Computed values

* CaAu2Bi (space group Amm2): r²SCAN formation energy from the elements -0.51 eV per atom
* AgAu3Sr4 (space group Pmm2): r²SCAN formation energy from the elements -0.69 eV per atom
* monoclinic caesium hydrogen sulfate: r²SCAN formation energy from the elements -1.67 eV per atom; vs experiment: formation enthalpy -274 kcal/mol (298 K)
* AuBiSb (space group P2_13): r2SCAN+rVV10 formation energy from the elements -0.03 eV per atom
* AgFr2PS4 (space group P-1): r2SCAN+rVV10 formation energy from the elements -0.89 eV per atom
* Ca2LaGa4 (space group Immm): r²SCAN formation energy from the elements -0.66 eV per atom
* BaTeSe (space group C2): r2SCAN+rVV10 formation energy from the elements -1.50 eV per atom
* MgN4ScTa2 (space group P2/m): r²SCAN formation energy from the elements -1.50 eV per atom
* La3GaSn2 (space group Pnma): r²SCAN formation energy from the elements -0.83 eV per atom
* Cl6FrI (space group R-3m): r2SCAN+rVV10 formation energy from the elements -0.85 eV per atom
* AsPrS (space group Pnma): r²SCAN formation energy from the elements -1.80 eV per atom
* Ir4KO8 (space group I4/m): r²SCAN formation energy from the elements -1.00 eV per atom
* FeK2Np3O12 (space group P-1): r2SCAN+U formation energy from the elements -2.51 eV per atom
* AgPd4Pt15 (space group P4/mmm): r²SCAN formation energy from the elements -0.02 eV per atom
* BaF6Se (space group R-3m): r²SCAN formation energy from the elements -2.67 eV per atom
* CaBiRuO6 (space group P-31c): r²SCAN formation energy from the elements -1.56 eV per atom
* Ni2PtZn3Zr3 (space group P-62m): r²SCAN formation energy from the elements -0.58 eV per atom
* CsNpSe3Sn (space group P2_1/m): r2SCAN+rVV10 formation energy from the elements -1.34 eV per atom
* Cr2Fe5 (space group I4/mmm): r²SCAN formation energy from the elements 0.08 eV per atom
* KMo3S3 (space group P6_3/m): r2SCAN+rVV10 formation energy from the elements -0.94 eV per atom
* Ru3Sc7 (space group C2/m): r²SCAN formation energy from the elements -0.36 eV per atom
* CrPdV2 (space group P4/mmm): r²SCAN formation energy from the elements -0.07 eV per atom
* Rh3Ga (space group I4/mmm): r²SCAN formation energy from the elements -0.35 eV per atom
* BrClCo2Te2 (space group Pmm2): r2SCAN+rVV10 formation energy from the elements -0.37 eV per atom
* NaCeTi2O6 (space group R32): r2SCAN+U formation energy from the elements -3.31 eV per atom
* MgZr5Sb3 (space group P63/mcm): r²SCAN formation energy from the elements -0.65 eV per atom
* AgLa4Sn8 (space group Pmm2): r²SCAN formation energy from the elements -0.66 eV per atom
* AgBiCa2Se4 (space group P2/m): r2SCAN+rVV10 formation energy from the elements -1.25 eV per atom
* BaIn2Sb (space group P4mm): r2SCAN+rVV10 formation energy from the elements -0.64 eV per atom
* Ca2MgAu3Zn4 (space group P-4m2): r²SCAN formation energy from the elements -0.49 eV per atom
* InOF (indium oxyfluoride) (space group P4_12_12): r²SCAN formation energy from the elements -2.25 eV per atom
* Ir9ZnZr2 (space group P4/mmm): r²SCAN formation energy from the elements -0.51 eV per atom